Computed values

Crystal	Symmetry	System	Theory	Calculated energy band gap [eV]	experiment
La2Mo2C3	C2/m	on the lattice of Y2Mo2C3	TPSS	0.0	-
Ge2Bi2Se5	-	nanosheet	HSE06	1.1	-
Nb3B4	Immm, orthorhombic	+2% (100) biaxial strain	optB88-vdW	0.0	unstrained Nb3B4 (Immm): band gap = 0 eV (metallic, no gap)
In4GaAs2Sb3	I-4m2, tetragonal	uniaxial [100] strain of +1%	HSE06	0.2	-
Ba3Sc4O9	R-3	-	GW (G0W0 from PBEsol)	5.3	-
Zn2BeSe2Te	P3m1, trigonal	+0.75% (10-10) biaxial strain	HSE06	1.6	-
C6H4BCl3N2Se	C2/m, monoclinic	-	HSE06+D3(BJ)	2.5	-
YCdAsO	P4/nmm	on the lattice of YZnAsO	HSE06	1.8	-
HfO	P-62m, hexagonal	uniaxial [11-20] strain of -2%	HSE12s+SOC	0.4	-
A15 OsCr3	-	-	LDA	0.0	band gap = 0 eV (A15, a metal, no gap)
Ta2LuLaN4O2	Fmm2, orthorhombic	-	LC-ωPBE	6.8	-
PdTi6Se2	P-62m, hexagonal	fixed Zr6PdSe2 cell	r2SCAN	0.0	-
Ti2ScPbBa2O9	P-3m1, trigonal	-	mBEEF	0.0	-
C38H22	P21/c	at 0.5 GPa	HSE06+D3(BJ)	1.9	-
AgCu3	C2/m	-	HSE06	0.0	-
LuHgSn2	P4/nmm	on the lattice of LuGaSn2	HISS+SOC	0.0	-
SnNiIrZr	R3m, rhombohedral	-	PBEsol	0.0	-
FeB-type MnB	Pnma	+1.5% uniaxial strain along [010]	PBEsol+DMFT	0.0	unstrained MnB (Pnma): band gap = 0 eV (a metal, no gap)
GaTi2N MAX phase	-	uniaxial [1-100] strain of +1.6%	HSE06	0.0	-
AgLiF2	Pmma, orthorhombic	-	HSE06	2.1	-
HfTa2Ge2	P4/mbm	+2% uniaxial strain along [110]	HSEsol+SOC	0.0	-
ZrCo2Sb2	P-3m1	-	LAK	0.0	-
Al2Ni2PtCu	Amm2, orthorhombic	uniaxial [001] strain of -0.8%	LDA	0.0	-
Ga3Al2N2P3	Cm	-	PBEsol0	1.5	-